Relaxed structures from a DFT study of a 3-layer stack of α-In2Se3-type Ga2Se3 (fourfold side up) in AcBbA BaCcB CbAaC stacking; sites lettered from the bottom, anions in capitals

They can include metastable forms, forms that only their symmetry keeps from distorting, and reference structures, such as a clean host or a free molecule. Many lattices were held, and may come from another functional.

A free-standing sheet (6 Ga and 9 Se atoms), relaxed in r2SCAN+rVV10:
15
Lattice="3.2704 -1.8882 0 3.2704 1.8882 0 0 0 40" pbc="T T F"
Se 0 0 7.3
Ga 4.361 0 8.539
Se 2.18 0 10.136
Ga 2.18 0 12.466
Se 0 0 13.59
Se 2.18 0 16.857
Ga 0 0 18.099
Se 4.361 0 19.683
Ga 4.361 0 22.014
Se 2.18 0 23.138
Se 4.361 0 26.406
Ga 2.18 0 27.646
Se 0 0 29.238
Ga 0 0 31.563
Se 4.361 0 32.694

A free-standing sheet (6 Ga and 9 Se atoms), relaxed in rev-vdW-DF2:
15
Lattice="3.2977 -1.9039 0 3.2977 1.9039 0 0 0 40" pbc="T T F"
Se 0 0 7.256
Ga 4.397 0 8.517
Se 2.198 0 10.116
Ga 2.198 0 12.478
Se 0 0 13.625
Se 2.198 0 16.821
Ga 0 0 18.088
Se 4.397 0 19.67
Ga 4.397 0 22.033
Se 2.198 0 23.18
Se 4.397 0 26.369
Ga 2.198 0 27.633
Se 0 0 29.224
Ga 0 0 31.581
Se 4.397 0 32.731

A free-standing sheet (6 Ga and 9 Se atoms), relaxed in optB86b-vdW:
15
Lattice="3.2911 -1.9001 0 3.2911 1.9001 0 0 0 40" pbc="T T F"
Se 0 0 7.258
Ga 4.388 0 8.519
Se 2.194 0 10.116
Ga 2.194 0 12.476
Se 0 0 13.625
Se 2.194 0 16.821
Ga 0 0 18.089
Se 4.388 0 19.67
Ga 4.388 0 22.031
Se 2.194 0 23.18
Se 4.388 0 26.369
Ga 2.194 0 27.633
Se 0 0 29.223
Ga 0 0 31.577
Se 4.388 0 32.73

A free-standing sheet (6 Ga and 9 Se atoms), relaxed in LDA:
15
Lattice="3.2352 -1.8678 0 3.2352 1.8678 0 0 0 40" pbc="T T F"
Se 0 0 7.535
Ga 4.314 0 8.78
Se 2.157 0 10.343
Ga 2.157 0 12.672
Se 0 0 13.801
Se 2.157 0 16.871
Ga 0 0 18.125
Se 4.314 0 19.669
Ga 4.314 0 21.998
Se 2.157 0 23.127
Se 4.314 0 26.193
Ga 2.157 0 27.442
Se 0 0 28.997
Ga 0 0 31.317
Se 4.314 0 32.451
